DFT results

NaFe21O32 (C2)
functional: r2SCAN+U
average volume per atom: 11 Å^3/atom

Y2Ni2S5 (R3)
functional: r2SCAN+rVV10
average volume per atom: 20 Å^3/atom